{"formula": "one F atom on a free-standing h-BN sheet, one layer thick, with a Stone–Wales bond-rotation defect", "case": "the relaxed defect's two sides differ, and one is called the upper, at its deepest site", "xc": "RPBE-D3(0) on r²SCAN+rVV10 geometries", "remark": "bonds of the sheet break open; new bonds form within the sheet; the atom heals the defect", "net spin moment [μB]": 1}
{"formula": "bare Mo(110)", "case": "band of the symmetric Mo-B stretch of B bonded to four Mo (one mode per cell) at the reacting site after the step BH3 → BH2* + H*, 1.1 nm² cell", "xc": "PBEsol", "remark": "not checked against measurements; the product may have lower forms", "infrared intensity (per cell, field normal to the surface) [km/mol]": 0.6}
{"formula": "tetragonal Al3Ru2", "sg": "I4/mmm", "case": "V_Al–B complex, lowest-energy Al site, B coordinated by 4 Ru and 1 Al, vacancy formation energy included, B from B2H6 releasing H2, Al referenced to the pure element", "xc": "r2SCAN", "remark": "not checked against measurements", "solution energy (without zero-point energy) [eV]": 1.49, "solution energy (with zero-point energy) [eV]": 1.14}
{"formula": "aqueous oxidation of the Si-Sb bond of Si(OH)3-SbH2 (a cluster model of antimony-doped silicon) by H2O2", "case": "3 additional explicit water molecules, 1 M etchant, stepwise oxidation", "xc": "LC-ωPBE-D3(BJ)/SMD//B3LYP-D4", "remark": "this method missed its lab check; in ωB97M-V/SMD it lies below a neighboring minimum, so is no barrier from that side", "Gibbs energy of the first transition state relative to the separated reactants (Si-O forms and H transfer, 25 °C) [kJ/mol]": 68.5}
{"formula": "fluorinated alpha-Al2O3(0001), 15.3 F/nm²", "case": "ligand transfer F* + TaCl5 → Cl* + TaFCl4, which hands Cl to a top Al atom (originally bonded to 3 O and 3 F), surface area of 1.37 nm² per cell", "xc": "HSE06-D3(BJ)//r²SCAN+rVV10", "remark": "not checked against measurements; a surface atom is also pulled from its site", "reaction energy (from the separated reactants to the adsorbed products, before desorption) [eV]": 1.63}
{"formula": "polar orthorhombic HfO2", "sg": "Pca2_1", "case": "Sc–Si defect pair (Sc_Hf–Si_Hf), charge -2, spin 1/2, about C1 symmetry, nucleus: Si with 3 O at 1.68 to 1.70 Å, part of the defect and with the most spin", "xc": "PBEsol on HSE06 geometries", "remark": "the electron may be partly the host's own; the isotropic part lacks core polarization", "isotropic ²⁹Si hyperfine coupling a [MHz]": -1561, "axial ²⁹Si hyperfine coupling b (A∥ = a + 2b) [MHz]": -52.7}
{"formula": "wurtzite AlN", "case": "Al-site Pd, charge +1, spin 1, about C3v symmetry, nucleus: Al with 4 N at 1.88 to 1.98 Å, 4.82 Å from the atom with the most spin", "xc": "DD-PBE0 on HSE06 geometries", "remark": "the isotropic part lacks core polarization", "isotropic ²⁷Al hyperfine coupling a [MHz]": 0.15, "axial ²⁷Al hyperfine coupling b (A∥ = a + 2b) [MHz]": 0.21}
{"formula": "*BHCl2 → *BCl2 + *H over Rh(100)", "xc": "RPBE//rev-vdW-DF2", "remark": "the saddle is mainly another motion than the bond's breaking; further bonds break past the saddle", "activation barrier from the adsorbed reactant [eV]": 0.00, "energy of the transition state relative to the gas-phase reactant [eV]": -0.92}
{"formula": "β-Ga2O3", "sg": "C2/m", "case": "Li–Ti defect pair (Li_Ga–Ti_Ga), charge +1, spin 1, on the Ga site with 4 O at a mean 1.84 Å and the Ga site with 6 O at a mean 2.00 Å, about C1 symmetry, nucleus: O with 3 Ga at 1.85 to 2.01 Å, 3.93 Å from the atom with the most spin", "xc": "HSE06", "net p spin on the atom (in its PAW sphere) [electrons]": 0.146}
{"formula": "H transport along the (11-23)/[1-100] symmetric tilt grain boundary in hexagonal close-packed Ru", "xc": "r2SCAN", "remark": "this method missed its lab check", "migration barrier of the interstitial H (along [1-100]) [eV]": 0.30, "migration barrier of the interstitial H (along [11-2-2]) [eV]": 0.52}
{"formula": "wurtzite CdS (P63mc) with Cl on 6.25% of the S sites (1.2×10²¹ cm⁻³)", "case": "periodic array of neutral dopants, at the undoped r2SCAN+rVV10 lattice, no spin-orbit coupling", "xc": "TASK on r²SCAN geometries", "remark": "not checked against measurements", "Fermi level above the conduction band edge (undoped host with as many electrons in jellium) [eV]": 1.227}
{"formula": "solution-phase reaction C7H6O3 + [SiO2(OH)2]²⁻ → H2O + [SiO(C7H4O3)(OH)2]²⁻ (solvent: water)", "case": "ligand, in any protonation state: salicylate", "xc": "ωB97M-V/SMD//B3LYP-D4 with 12 explicit outer waters plus a DLPNO-CCSD(T) correction found without them", "remark": "not checked against measurements, and ωB97M-V/SMD's mean absolute error on binding constants is 2.5 log units", "log10 of the equilibrium constant at 25 °C": 6.4}
{"formula": "amorphous InGaZnO4 with 6.9 OH/nm²", "case": "band of the O-H stretch of OH bonded to Ga (one mode per cell) at the reacting site after the step O-MoO2Cl* + H2O → O-MoO2(OH)* + HCl (earlier: MoO2Cl2 binds at O-H and loses Cl as HCl), in-plane cell area of 1.2 nm²", "xc": "rev-vdW-DF2", "remark": "not checked against measurements; one small patch, and a learned potential made the glass; the product may have lower forms", "infrared intensity (per cell, field normal to the surface) [km/mol]": 11}
{"formula": "the first transition state in the aqueous cleavage of the Ga-N bond of Ga(NH2)2(NH3)-NHGa(NH2)2(NH3) (a cluster model of GaN) by HF with H3O⁺", "case": "3 further explicit waters, etchant at 1 mol/L, its parts already together, a path on which the metal first binds the new group; at this point: Ga-F forms", "xc": "ωB97M-V/SMD//B3LYP-D4", "Ga-N Wiberg bond order (bond to the leaving group)": 0.56, "intrinsic atomic orbital charge on the central Ga [e]": 1.25, "intrinsic atomic orbital charge on the leaving N [e]": -0.92, "Ga-F Wiberg bond order (forming bond)": 0.10}
{"formula": "(2×1) Si(001) with H termination everywhere else", "case": "band of the scissor of GeH2 bonded to Ge and Si (one mode per cell) at the reacting site after the step Ge2H6(g) → Ge2H5* + H* (at the two atoms of one dimer (bare Si and bare Si)), in-plane cell area of 2.4 nm²", "xc": "PBEsol", "remark": "not checked against measurements; the product may have lower forms; rough, from few k-points", "infrared intensity (per cell, summed over both in-plane directions) [km/mol]": 43}
{"formula": "crystalline InGaZnO4 (R3m) at a substitutional B doping level of 1.4×10²¹/cm³ (Zn-site fraction 11.1%)", "case": "Ga and Zn on distinct layers, neutral supercell dopants, host r2SCAN lattice constants, m site symmetry", "xc": "r2SCAN", "remark": "not checked against measurements; another form is close in energy, and other methods may prefer it", "mean linear lattice strain if the cell were freed [%]": -0.420, "lattice strain along c if the cell were freed [%]": -0.931, "lattice strain perpendicular to c if the cell were freed [%]": -0.164, "linear lattice strain per dopant density [Å³]": -3.08, "calculated change in the band gap from the dopants' lattice strain alone [eV]": 0.062}
{"formula": "near-interfacial V_O defect containing 2 added H atoms, m-HfO2(001) on a-SiO2", "case": "0.7 Å from interface 1, on the monoclinic HfO2 side", "xc": "HSE06", "remark": "one site in one model; a metastable level; this method missed its lab check", "transition level above valence band of monoclinic HfO2 (+2/+1) [eV]": 4.98, "transition level above valence band of monoclinic HfO2 (+1/0) [eV]": 2.48}
{"formula": "subsurface interstitial F under the Si-terminated IrSi(011) surface", "case": "axes b < a < c, 1.3 F atoms/nm², most stable site 2.15 to 4.3 Å deep", "xc": "r²SCAN+rVV10 on rescaled rev-vdW-DF2 geometries", "remark": "the same calculation in rev-vdW-DF2 missed its lab check on pure metals; a whole plane shifted sideways, so it may depend on the slab's size", "absorption energy (F taken from gaseous HF minus ½ H2, negative if exothermic) [eV]": 2.96, "energy relative to F on the surface [eV]": 4.78}
{"formula": "monoclinic ZrO2", "case": "Ge–La defect pair (Ge_Zr–La_Zr), lowest-energy configuration for each charge state", "xc": "DD-r²SCAN", "remark": "the pair may not be bound; not checked against measurements", "relaxation volume (charge -3, Fermi level at the valence band top) [Å³]": 31.1, "relaxation volume (charge -3, Fermi level at the conduction band bottom) [Å³]": 30.2, "slope of the formation energy with tensile biaxial strain in the (001) plane (charge -3, Fermi level at the valence band top) [meV/%]": -349, "slope of the formation energy with tensile strain under uniaxial stress along [100] (charge -3, Fermi level at the valence band top) [meV/%]": -284}
{"formula": "4H-SiC", "case": "Cl–Ti defect pair (Cl_C–Ti_Si), 4H polytype, charge 0, spin 1/2, on the quasi-cubic site of C and the quasi-cubic site of Si, about Cs symmetry, nucleus: Si with 4 C at 1.84 to 1.94 Å, 2.7 Å from the atom with the most spin, mean of 2 alike", "xc": "DD-PBE0 on HSE06 geometries", "remark": "the ground state is unsure; the isotropic part lacks core polarization", "isotropic ²⁹Si hyperfine coupling a [MHz]": -26.7, "axial ²⁹Si hyperfine coupling b (A∥ = a + 2b) [MHz]": -0.94}
{"formula": "single Cd atom on free-standing monolayer 1H-MoTe2 with a single Mo vacancy", "xc": "RPBE on r²SCAN+rVV10 geometries", "remark": "not checked against measurements; assumes that the spin changes freely", "barrier to pass through the sheet from its deepest site [eV]": 0.98}
{"formula": "interstitial O near the interface of SiO2 on the polar faces of GaN", "case": "0.1 Å into the GaN from interface 1, the Ga face, (0001), of GaN against SiO2, bonded to 2 Si at charge 0, bonded to 2 Ga at charge -2, Fermi level at the VBM of GaN, against O2 molecules", "xc": "HISS", "remark": "one site in one model; not checked against measurements", "formation energy (charge -1) [eV]": 2.61, "formation energy (charge -2) [eV]": 5.28}
{"formula": "cubic diamond (C)", "case": "Be–Ge defect pair (Be_C–Ge_C), defect charge -1, electron spin 1/2, point symmetry close to C_3v", "xc": "PBEsol on HSE06 geometries", "net spin on all the Be atoms [electrons]": 0.20, "net spin on all the C atoms [electrons]": 0.56, "net spin on all the Ge atoms [electrons]": 0.24}
{"formula": "α-cristobalite SiO2(101) with 4.9 Q³ silanols/nm²", "case": "C atom (in CHCoO2; bonded to H, 2 O and Co) of the adsorbed product of the step O-Co(C5H5)* + HCOOH → O-Co(O2CH)* + CpH (earlier: CoCp2 binds at O-H and loses Cp as CpH), at a coverage of 0.61/nm²", "xc": "r²SCAN+rVV10", "remark": "the product may have lower forms", "bond length C-H [Å]": 1.10, "shortest bond length C-O [Å]": 1.25, "longest bond length C-O [Å]": 1.27, "bond length C-Co [Å]": 2.37, "height above the adsorbate-free surface's top heavy atom [Å]": 2.6}